Calculated properties

Ta_Ga in zinc blende gallium arsenide (most favourable atomic arrangement for each defect charge) was studied in r2SCAN, where its relaxation volume for q = +1, E_F at the VBM equals 9.3 Å³, its trace of the relaxation volume tensor for q = +1, E_F at the CBM equals 27.0 Å³, its biaxial strain coefficient of the defect formation energy ((001) plane, tensile positive), lowest value over all orientations, charge state +1, Fermi energy at the valence-band edge equals -54 meV/%, its upper bound over defect orientations of the formation energy change per unit tensile biaxial strain in the (001) plane, charge +1, Fermi level at VBM equals -36 meV/%, its strain derivative of the defect formation energy for uniaxial stress along [110] (tensile strain positive), charge state +1, E_F at the VBM, minimum over defect orientations equals -26 meV/% and its max. dE_f/dε over orientations (uniaxial stress ∥ [110], tensile ε > 0, q = +1, E_F = E_VBM) equals -18 meV/%. Within r2SCAN, cubic CuI (copper(I) iodide) in #216 (pure shear stress on the (111) plane in the [1-10] direction) is found to have a shortest Cu–I bond length at peak stress among bonds present in the unstrained crystal of 2.58 angstrom and a maximum Cu–I bond length at peak stress (bonds as defined in the unstrained crystal) of 2.77 angstrom.